clean Ir(111) surface, Cl atom (in CH3Cl2Si; bonded to Si, and to Ir of the surface) of reacted SiMeCl3 (split into CH3Cl2Si (on Ir) and Cl (on Ir)), coverage 0.98 × 10¹⁴ cm⁻²
functional: r2SCAN on r2SCAN+rVV10 geometries
remark: other products may be lower
Bader charge of Cl (ground state): -0.63 e
Bader charge of Cl (with the core hole, counting its charge): -0.06 e
adsorbate's gain of Bader electrons with the core hole (which overstates the charge transfer): 0.66

polar orthorhombic (Pca21) HfO₂ with Ca on 6.25% of the cation sites and Mo on 6.25% of the cation sites, zero external stress, one Hf₂₈Ca₂Mo₂O₆₄ SQS supercell, one domain, index 1 for the long axis and 3 for the polar axis, pointing along P relative to fluorite
functional: PBEsol
remark: not checked against measurements
elastic constant C44: 82 GPa
elastic constant C55: 80 GPa
elastic constant C66: 117 GPa

TiO₂ (anatase, 8 f.u. cell, 1 Si in place of Ti), stress-free, space group P-42m, the ideal anatase cell's axes a ≤ b, single domain at 0 K and fixed strain
functional: LDA
remark: the same calculation in r2SCAN+rVV10 missed its lab check
permittivity between fields of ±1 MV/cm (along b): 39.3
polarization induced by 1 MV/cm (along b): 3.39 μC/cm²
energy density stored at 1 MV/cm (along b): 1.69 J/cm³

Pca2_1 HfO₂ (011) slab in vacuum (8 cation layers), polarized along c, with OH⁻ and H⁺ bound to the positive and negative surfaces respectively, each at a coverage of 2 per 37 Å²
functional: r2SCAN+rVV10
remark: not checked against measurements; it may have no barrier to the lower form; sensitive to the arrangement of H; only metastable
vacuum level at the polarization's positive face minus that at its negative face: 0.70 eV

polar orthorhombic (Pca21) HfO2 with N on 3.12% of the anion sites and F on 3.12% of the anion sites, cell and ions relaxed to zero stress, Hf₃₂O₆₀N₂F₂ cell, single-domain state, 1 along the long axis, 3 along P measured from the fluorite phase
functional: r2SCAN
remark: not checked against measurements
elastic constant C44: 93 GPa
elastic constant C55: 91 GPa
elastic constant C66: 131 GPa

low-density a-InGaZnO₄ model with ρ = 5.24 g·cm⁻³, In atom (bonded to 5 O; 3.52 Å from the defect) at an O vacancy holding one H (charge -1; as H on metal; the missing O was bonded to 2 In and 1 Ga; nearest metals Ga at 1.8 Å, In at 2.2 Å, In at 2.5 Å, Ga at 3.2 Å and In at 3.5 Å)
functional: r2SCAN
remark: not checked against measurements; a learned potential made the glass; metals trap two of the electrons, and in HSE06 such forms are almost never as stable as charge +1; includes a lasting rearrangement of the glass; without the cell's charged background, about 0.2 eV higher per unit of positive charge; with the core hole its sign may differ
initial-state In 1s binding-energy shift (relative to its element's mean in the defect-free film): 0.37 eV
initial-state In 1s binding-energy shift (relative to the same atom without the defect): 0.09 eV

one S atom filling a single Co vacancy 0.9 Å beneath the Co/Si-terminated (100) facet of CoSi, off-site relaxation of S
functional: rev-vdW-DF2
remark: metastable, as the impurity lies lower away from the site
height of S above the clean surface's top atoms: 1.03 Å
displacement of S from the lattice site: 1.98 Å
distance from S to the nearest Si: 2.16 Å
distance from S to the nearest Co: 2.41 Å
Bader charge of S: -0.83 e
largest displacement of a host atom: 0.27 Å

ZrIn₃ (I4/mmm, no. 139), r2SCAN lattice parameters and atomic positions
functional: LAK + Boltzmann transport with a constant relaxation time
remark: the same calculation in r2SCAN missed its lab check on Hall coefficients for a constant mean free path; so anisotropic that a polycrystal's value can lie far from the mean
ordinary weak-field Hall coefficient at 295 K (negative if electron-like) (field along a): -5.30 ×10⁻¹⁰ m³/C
ordinary weak-field Hall coefficient at 295 K (negative if electron-like) (field along c): -2.55 ×10⁻¹⁰ m³/C
ordinary weak-field Hall coefficient at 295 K (negative if electron-like) (averaged over directions): -4.38 ×10⁻¹⁰ m³/C

amorphous indium zinc oxide with an atomic In:Zn ratio of 1:3, O atom (bonded to 1 In and 4 Zn; to 1 In and 3 Zn without the defect; 3.57 Å from the defect) at an O vacancy holding two H (charge +2; as one H on metal and a hydroxyl; the missing O was bonded to 2 In and 2 Zn; nearest metals Zn at 1.8 Å, Zn at 2.3 Å, In at 2.5 Å, In at 2.6 Å and Zn at 2.8 Å)
functional: r2SCAN
remark: such values missed their lab check; a learned potential made the glass
quadrupole coupling C_Q of ¹⁷O: 1.41 MHz
field-gradient asymmetry η: 0.86

wurtzite GaN (P63mc), Al on Ga's site next to interstitial F, in its lowest form at each charge
functional: r2SCAN
remark: not checked against measurements
lowest principal value of the elastic dipole (positive if it expands the crystal) (charge +1, Fermi level at the valence band top): 7.5 eV
middle principal value of the elastic dipole (positive if it expands the crystal) (charge +1, Fermi level at the valence band top): 9.4 eV
highest principal value of the elastic dipole (positive if it expands the crystal) (charge +1, Fermi level at the valence band top): 18.3 eV

sinoite (disilicon dinitride oxide), Si vacancy, charge -1, spin 1/2, about C1 symmetry, nucleus: Si with 1 O at 1.63 Å and 3 N at 1.71 to 1.74 Å, 1.71 Å from the atom with the most spin, the higher in isotropic coupling's size of 2 such
functional: PBEsol on HSE06 geometries
remark: this charge is never the stable one; the isotropic part lacks core polarization
isotropic ²⁹Si hyperfine coupling a: 25.7 MHz
axial ²⁹Si hyperfine coupling b (A∥ = a + 2b): -0.97 MHz

perovskite phase of SrHfO₃, (001) film, biaxial ε∥ = +1%, SG Pnma, pc axes a ≤ b, monodomain, 0 K, const. strain
functional: PBEsol
remark: not checked against measurements
lowest principal static permittivity: 29.6
middle principal static permittivity: 30.4
highest principal static permittivity: 37.1